| Compound | Case | Method | Remark | Result |
|---|---|---|---|---|
| clean W(110) surface | reaction Zr(NMe2)4 → C8H23N4Zr* + H* (by C-H scission; Zr(NMe2)4 = tetrakis(dimethylamido)zirconium) at a full inhibitor layer of acetic acid (bound by AcOH → C2H3O2* + ½ H2; 7.4 per nm²), less one molecule per cell,, in-plane cell area 1.48 nm² | r²SCAN+rVV10 | an unconfirmed saddle | reacting C-H distance at the transition state 2.03 Å; reacting H-W distance at the transition state 2.91 Å; reacting C-W distance at the transition state 3.66 Å |
| bare Ru(0001) | reaction CoCp(CO)2 → C7H4CoO2* + H* (by C-H scission; CoCp(CO)2 = dicarbonyl(cyclopentadienyl)cobalt) at a full inhibitor layer of acetylacetone (enol) (bound by Hacac → C5H7O2* + ½ H2; 2.5 per nm²), 1.57 nm² cell | r²SCAN+rVV10 | the inhibitors move aside, over an unknown barrier | reacting C-H distance at the transition state 1.47 Å; reacting H-Ru distance at the transition state 1.70 Å; reacting C-Ru distance at the transition state 2.16 Å |
| clean Cu(111) surface | reaction RuCp2 → C10H9Ru* + H* (by C-H scission; RuCp2 = bis(cyclopentadienyl)ruthenium) at a full inhibitor layer of butylphosphonic acid (bound by BuPO3H2 → PC4H10O3* + ½ H2; 5.4 per nm²), less one molecule per cell,, in-plane cell area 1.48 nm² | r²SCAN+rVV10 | an unconfirmed saddle; the inhibitors move aside, over an unknown barrier; the reference layer relaxed to a lower form | reacting C-H distance at the transition state 1.69 Å; reacting H-Cu distance at the transition state 1.55 Å; reacting C-Cu distance at the transition state 2.02 Å |
| bare Mo(110) | reaction AlEt3 → C6H14Al* + H* (by C-H scission; AlEt3 = triethylaluminium) at a full inhibitor layer of butanethiol (bound by BuSH → C4H9S* + ½ H2; 5.9 per nm²), less one molecule per cell,, 1.54 nm² cell | r²SCAN+rVV10 | an unconfirmed saddle; the inhibitors move aside, over an unknown barrier | reacting C-H distance at the transition state 1.56 Å; reacting H-Mo distance at the transition state 1.82 Å; reacting C-Mo distance at the transition state 2.20 Å |